Simulation summary

## ZnTeO4 (space group P2/c)
r²SCAN results
D_calc: 6.375 g/cm³
nearest-neighbor distance averaged over all atoms: 1.916 angstrom
cell length a: 4.704 angstrom
b: 5.659 angstrom
unit-cell edge length c: 5.042 angstrom
interaxial angle β in the conventional cell: 94.10 °